Calculated properties

Compound & Space group & System & Method & Calculated band gap [eV] \\
\hline
CdMgRbCsSb$_2$ & Pmm2 & superlattice with a 1 + 1 repeat & r2SCAN meta-GGA & 0.6 \\
FeCu$_3$S$_4$ & P$\bar{4}$3m & - & HSE06 hybrid DFT & 0.0 \\